C₂₀H₁₇F₅N₂O₂ (space group P1) by r²SCAN+rVV10 -> mh* along a 2.9 m₀
RbCu₂I₃ (rubidium copper iodide) (space group Pnma) by r²SCAN+rVV10 -> mh* along a 6.4 m₀, b-axis hole effective mass 7.6 m₀, hole effective mass along the c axis 9.6 m₀
C₁₃H₁₁ClN₂OPt (space group P-1) by r²SCAN+rVV10 -> m* of holes at 7° from the normal to (100) 6.3 m₀, hole band mass in a direction inclined at 3° to [001] 7.3 m₀, hole effective mass mh* at 3° from the b* axis 24 m₀
Sr₂YPaP₄ (strontium yttrium protactinium phosphide) (space group P2/m) by r²SCAN+rVV10 -> hole effective mass mh* at 11° to the [101] axis 0.26 m₀, b-axis hole effective mass 0.62 m₀, hole effective mass mh* at 9° to the [10−1] axis 2.4 m₀
Gd₄Cr₄O₁₁ (gadolinium chromium oxide) (space group P1) by r²SCAN+U -> hole effective mass mh* at 2° to the [1−10] axis 0.86 m₀, hole effective mass mh* at 13° to the [11−1] axis 15 m₀, hole effective mass mh* at 12° to the [111] axis 29 m₀
CsAgTiF6 (space group P312) by r2SCAN -> hole effective mass in the ab plane 21 m₀
MgMnSnCl₆ (magnesium manganese tin chloride) (space group P-31c) by r²SCAN+U+rVV10 -> hole effective mass in the ab plane 1.3 m₀, hole effective mass along the c axis 0.85 m₀
SbP₅O₁₄ (space group Pnma) by r2SCAN -> b-axis hole effective mass 4.2 m₀, mh* along a 11 m₀, hole effective mass along the c axis 13 m₀